Within r2SCAN with HSE06 band edges, a vacant Sb site (Va_{Sb}) in FMgSbSr (P4/nmm) is found to have a zero phonon line (hole capture at charge 0) of 1.46 eV, a relaxation energy (hole capture at charge 0) of 0.37 eV, a mean phonon energy (hole capture at charge 0) of 25 meV, a lower bound on the Huang Rhys factor (hole capture at charge 0) of 14.8, a classical barrier to nonradiative capture (hole capture at charge 0) of 0.79 eV and an emission peak if radiative (hole capture at charge 0) of 1.09 eV.

Fe at the Sn position (Fe_{Sn}) in O4SnTi (Cm) (Wyck. 2a, frac. coords. 0.68 0 0.65) was studied in r2SCAN with HSE06 band edges (remark: further charges may be stable), where its zero phonon line (electron capture at charge 0) equals 2.35 eV, its relaxation energy (electron capture at charge 0) equals 1.17 eV, its mean phonon energy (electron capture at charge 0) equals 70 meV, its lower bound on the Huang Rhys factor (electron capture at charge 0) equals 16.7, its classical barrier to nonradiative capture (electron capture at charge 0) equals 0.29 eV and its emission peak if radiative (electron capture at charge 0) equals 1.18 eV.